DFT results

At the r2SCAN level, Ag2SiSe3 in P21/c shows an electronic part of the relative permittivity at the r²SCAN level of 7.06.
At the r2SCAN level, LaSnSe3 (lanthanum tin selenide) in P21/c shows an electronic part of the relative permittivity at the r²SCAN level of 8.42.
At the r2SCAN level, Bi7In8GaO24 (bismuth indium gallium oxide) in P1 shows an electronic part of the relative permittivity at the r²SCAN level of 5.23.
According to r2SCAN, In7AlAs8 in F-43m has an electronic part of the relative permittivity at the r²SCAN level of 11.97.
According to r2SCAN, MgIn2Te4 in I-4 has an electronic part of the relative permittivity at the r²SCAN level of 7.54.
At the r2SCAN level, InSiS3 in R-3 shows an electronic part of the relative permittivity at the r²SCAN level of 6.27.
According to r2SCAN, orthorhombic HfSrO3 in Pnma has an electronic part of the relative permittivity at the r²SCAN level of 4.08.
According to r2SCAN, Cu4Al4MoO32S7 in Cm has an electronic part of the relative permittivity at the r²SCAN level of 2.74.